Simulation summary

dissociation of adsorbed SiFCH3 into adsorbed SiCH3 and F on Mo(110) | r2SCAN+rVV10//rev-vdW-DF2 (remark: the same calculation in rev-vdW-DF2 missed its lab check) | activation barrier from the adsorbed reactant: 0.20 eV
reaction Ru(CH2CHCHCH2)(PhEt)* → Ru(CH2CHCHCH2)* + PhEt* on Ru(0001), PhEt: ethylbenzene | optB88-vdW//rev-vdW-DF2 (remark: the same calculation in rev-vdW-DF2 missed its lab check) | activation barrier from the adsorbed reactant: 0.11 eV | energy of the transition state relative to the gas-phase reactant: -3.15 eV
dissociation of adsorbed CH2CHCO into adsorbed CHCHCO and H on Rh(111) | RPBE//rev-vdW-DF2 | activation barrier from the adsorbed reactant: 0.66 eV